- (110) Ta3Al surface in Cmcm, #63: r²SCAN (remark: on (110), with the saddle 0.67 eV below the gas) H2O dissociation barrier starting from the gas-phase molecule at the r2SCAN level 0.00 eV
- (112) Ti2RhAl surface in I4/mmm, #139, slab: large: RPBE E_ads(H) from RPBE -0.67 eV, RPBE E_ad(OH) -1.61 eV, RPBE adsorption energy of H relative to that of OH 0.94 eV
- CaY2Ge4O12 in Cmme: r²SCAN total magnetic moment per atom 0.0 μ_B/atom
- trigonal kalsilite (KAlSiO4), (10-12)-oriented surface: r²SCAN+rVV10 surface energy per unit area 1.6 J m-2